Simulation summary

According to DFT (r2SCAN), an O atom (bonded to 1 Ga and 2 Zn; 2.50 Å from the defect) at an O vacancy holding two H (charge 0; as two H on metals; the missing O was bonded to 2 Ga and 2 Zn; nearest metals Ga at 2.2 Å, Ga at 2.4 Å, Zn at 2.5 Å, Zn at 2.6 Å and Ga at 3.6 Å) in amorphous Ga-Zn oxide (Ga:Zn = 2:1) (remark: such values missed their lab check; a learned potential made the glass) has a ¹⁷O quadrupole coupling constant (C_Q) of 5.31 MHz and an asymmetry parameter η of the electric field gradient tensor of 0.82.
At the HISS + transition-state theory with a kT/h prefactor level, an O vacancy near the interface of orthorhombic HfO2(100) on amorphous SiO2 (1.8 Å into the orthorhombic HfO2 from interface 1, total charge 0, reaction: the O vacancy + H2 → 2 H on its cations) (remark: one path at one site in one model; an end point may not be fully relaxed; more than one step, with one saddle converged; not checked against measurements) shows a log10(kf/s⁻¹) with zero-point energy correction at 125 °C of 5.9 and a log10(kf/s⁻¹) with zero-point energy correction at 400 °C of 9.0.